Computed values

crystal; space group; theory; result
triclinic MgTiZn3; P-1, No. 2; r²SCAN; "plasma frequency 2.53 eV; rms Fermi velocity 2.98 ×10⁵ m/s; resistivity times mean free path 24.8 ×10⁻¹⁶ Ω m²; lowest plasma frequency 2.22 eV; highest plasma frequency 2.90 eV; resistivity times mean free path along best axis 20.1 ×10⁻¹⁶ Ω m²"
monoclinic NiCrTe2; P21/c, No. 14; r2SCAN+rVV10; "mean Bader charge (Ni) -0.17 e; mean Bader charge (Cr) 0.90 e; mean Bader charge (Te) -0.37 e"
monoclinic Y6Si2BiSe3; C2/m, No. 12; r2SCAN+rVV10; "permittivity at 633 nm (ε1) 5.7; permittivity at 633 nm (ε2) 10"
monoclinic Mg6Ag5Ge; P2/m, No. 10; r²SCAN; "absorption of a small sphere in water (400 to 700 nm) 11 μm²/μm³; absorption of a small sphere in water (700 to 1350 nm) 2.8 μm²/μm³"
monoclinic CsCuCrCl6; C2, No. 5; r2SCAN+U+rVV10; "electron density of states mass 17 m_e; effective density of conduction states at 300 K 1.7e+21 per cm³; distance to the next conduction band of its spin 1.32 eV; hole density of states mass 17 m_e; effective density of valence states at 300 K 1.7e+21 per cm³; distance to the next valence band of its spin 0.34 eV"
Cu8Zn2Al; Immm; r²SCAN; "interband ε2 (3 eV) 7.4; interband ε2 (5 eV) 6.0"
monoclinic Gd3YAl4O12; Pm, No. 6; r²SCAN; "energy above hull 2 meV/atom; cohesive energy 6.82 eV/atom; density 6.92 g/cm³"
Ca2TeAt2; P-3m1; r2SCAN shifted to the HSE06 gap+SOC; "calculated onset above band gap 0.78 eV; onset of direct absorption at 10 per μm 3.46 eV; direct absorption at 589 nm 0.00 per μm; efficiency of an ideal solar cell 0.5 μm thick by direct absorption 1.6 %"